Computed values

crystal, system, functional, remark, reaction energy for separately adsorbed reactants and products [eV]
hydrogen-transfer step H2O* + Me-amd* → OH* + HMe-amd* over Ru(0001), "HMe-amd: N,N'-dimethylacetamidine, Me-amd: N,N'-dimethylacetamidinate", RPBE//rev-vdW-DF2, not checked against measurements, 0.14